Simulation summary

Crystal & Space group & System & Functional & Remark & Result & measured \\
\hline
ordered AlP$_{0.5}$As$_{0.5}$ & R3m, No. 160 & (11$\bar{2}$0) slab, 6.0-Å-thick slab & revPBE+D3(BJ) & - & calculated minimum direct energy gap 0.364 eV & - \\
SiAl$_{2}$ & P$\bar{3}$m1, No. 164 & - & GGA-PBE & - & average DOS within approximately ±0.4 eV of the Fermi level 0.434 states/eV per atom & - \\
rock-salt TiC & Fm-3m & (110) surface, 9.2 Å film & MEAM (force field) & - & surface energy 3.6 J/m² & TiC (Fm-3m): mean surface energy 1.19 J/m² (polycrystal) \\
In2GaSb3 & I-4m2 & Cd substituting for Ga, 1 in 5 & GGA-PBEsol & doubtful & total spin magnetic moment of the cell 0.000 Bohr magnetons; maximum local spin moment 0.000 Bohr magnetons & - \\